First-principles data

With r2SCAN+rVV10, we obtain for SiMe3Cl adsorbed on AlN(10-10), with one NH2 on each top Al and one H on each top N (intact molecule, surface coverage 1.08 nm^-2) a shortest adsorbate-surface Cl(ads)···H(surf) contact (non-bonded) of 2.83 Å.